Computed values

## CaZnSSe (space group R3m)
PBEsol results
mean atomic volume: 26 Å3/atom

## AuCu2Y3 (space group P4/mmm, #123)
PET-OMat-S (machine-learned potential) results
mean atomic volume: 22 Å3/atom

## Al5CuAgRh (space group P3m1, #156)
PBEsol results
mean atomic volume: 15 Å3/atom

## Al2NiPt (space group Pm-3m, #221)
EAM (force field) results
mean atomic volume: 14 Å3/atom

## Zr3TiSb2As2 (space group P-6m2)
PBEsol results
mean atomic volume: 21 Å3/atom

## ordered Mo0.5W0.5N2 (space group P-6m2, #187), (11-20) biaxial strain, ε = +3%
HSE06 results
mean atomic volume: 10 Å3/atom

## Ga2Ag2ScSr (space group P-3m1, #164), +2.25% uniaxial deformation along [0001]
PBEsol results
mean atomic volume: 22 Å3/atom

## AgIn2Sb (space group Amm2, #38)
PBEsol results
mean atomic volume: 27 Å3/atom